Computed values

crystal & space group & case & experimental value & theory & remark & E_vac − E_CBM [eV] \\
\hline
IrAlF6 (10-10) & R-3 & 7.1 Å film & - & HISS & - & 5.68 \\
Cs2NaTiBr6 & - & slab cut parallel to the (110) plane, about 8 Å thick & - & hybrid DFT (HSE06) & doubtful: this k-mesh is coarse for a metal & 3.15 \\
PdTl2Cl6 & Fm-3m & (111) surface, 11.2 Å film & - & MGGAC & - & 5.90 \\
R-niobia (010) & - & 9.6 Å film & Nb2O5 (phase not stated): electron affinity = 4.25 eV (from conduction band minimum versus vacuum) & DFT (r2SCAN) & - & 4.08 \\
MgV2O2F8 & - & two-dimensional crystal & - & hybrid DFT (HSE06) & - & 5.75 \\
BaScAuS3 (010) & P21/m & 9.8 Å film & - & DFT (LDA) & - & 4.22 \\
InGa4PAs4 & Imm2 & (010) surface, 6.0 Å film & - & PBEsol+D3 & - & 4.78 \\
gamma-CsPbI3 & Pnma & (001) surface, 8.8 Å film & - & TASK & - & 2.07 \\
Ba2CdAsBi & Cmc21 & (100) surface, 4.7 Å film & - & DFT (PBEsol) & - & 1.84 \\
Ga4BNP4 (010) & Cm & 3.6 Å film & - & WC & - & 3.63 \\
MgZn2P2 & - & slab cut parallel to the (11-20) plane, about 8 Å thick (on the ordered crystal's own axes), with Cd for the outermost Zn & - & HISS+SOC & - & 3.49 \\
GaAl4N5 (100) & I-4 & 7.0 Å film & - & HSEsol & - & 4.91 \\